Calculated properties

spline MEAM (force field) run on α-Ti (P63/mmc), -3.6% biaxial strain in the (0001) plane, other dimensions held (remark: without LO-TO splitting) finished: highest zone-center phonon = 237 cm-1